ordered BeTe0.6Se0.4 (C2, monoclinic) | r²SCAN with independent particles and HSE06's gap, at long wavelengths | long-wave birefringence by independent particles 0.002 | long-wave refractive index by independent particles 2.53
AlZn2CuS4 (I-42m, tetragonal) | r²SCAN+rVV10 with independent particles and HSE06's gap, at long wavelengths | long-wave birefringence by independent particles 0.008 | long-wave refractive index by independent particles 2.32
MoCa3O6 (R-3, rhombohedral) | r²SCAN with independent particles and G0W0's gap, at long wavelengths | long-wave birefringence by independent particles 0.026 | long-wave refractive index by independent particles 2.00
BaGe2O5 (Pbam) | r²SCAN with independent particles and HSE06's gap, at long wavelengths | long-wave birefringence by independent particles 0.067 | long-wave refractive index by independent particles 1.93